Computed values

Task: estimate the r2SCAN meta-GGA result for LaY2In3 in P4/mmm.
Answer: density of states within about 0.4 eV of the Fermi energy 0.563 states/eV per atom

Q: What does r2SCAN meta-GGA give for a Zr dopant on a Sc site (Zr_{Sc}) (11-fold site) in RuSc6P2 in P31m, No. 157 (substituted fraction x = 1/18)?
A: The density of states within about 0.4 eV of the Fermi energy is 0.855 states/eV per atom.

Task: estimate the HSE06 hybrid DFT result for neutral W on the Co site (W_{Co}) (next to 2 Co, 6 Rh, 2 Ti and 2 W) in Co3Rh3WTi in P-4m2, No. 115 (simulation box of 32 atoms).
Answer: density of states within about 0.4 eV of the Fermi energy 0.385 states/eV per atom

Task: estimate the MN15-L result for CaAlF6 in Fm-3m.
Answer: density of states within about 0.4 eV of the Fermi energy 1.027 states/eV per atom

Task: estimate the r2SCAN meta-GGA result for a Cd dopant on a Ge site (Cd_{Ge}) in Hf2Ge in I4/mcm, No. 140 (substituted fraction x = 1/8).
Answer: density of states within about 0.4 eV of the Fermi energy 0.514 states/eV per atom

Q: What does optPBE-vdW give for the neutral Ti vacancy (V_{Ti}) in Al3RuTi2 in P63/mmc, No. 194 (simulation box of 36 atoms)?
A: The density of states within about 0.4 eV of the Fermi energy is 0.884 states/eV per atom.

Task: estimate the HSE06 hybrid DFT result for neutral Se on the Mo site (Se_{Mo}) (site 2 of 3) in Mo3TaSe7Te in P3m1, No. 156 (simulation box of 36 atoms).
Answer: density of states within about 0.4 eV of the Fermi energy 0.225 states/eV per atom

Task: estimate the HSE06 hybrid DFT result for a Pd dopant on a Cu site (Pd_{Cu}) in In7CuLa2 in P4mm, No. 99 (substituted fraction x = 1/4).
Answer: density of states within about 0.4 eV of the Fermi energy 0.309 states/eV per atom

Task: estimate the HSE12s result for Sr2Zn3InAl4 in P-4m2.
Answer: density of states within about 0.4 eV of the Fermi energy 0.286 states/eV per atom

Task: estimate the r²SCAN+rVV10 result for a neutral Y-on-Sc antisite (site 2 of 3) in YSc5S6 in C2/m (36-atom cell).
Answer: density of states within about 0.4 eV of the Fermi energy 0.500 states/eV per atom

Task: estimate the DFT (PBEsol) result for Cd3ZnPt4La3 in Cm, No. 8.
Answer: density of states within about 0.4 eV of the Fermi energy 0.537 states/eV per atom and ΔE_mix vs. Immm La3Pt4Zn4 and Immm La3Pt4Cd4 3.424 meV/atom

Task: estimate the DFT (PBEsol) result for a Cl dopant on a Se site (Cl_{Se}) (site 2 of 2) in GaY8P3Se4 in R-3m, No. 166 (substituted fraction x = 1/8).
Answer: density of states within about 0.4 eV of the Fermi energy 0.337 states/eV per atom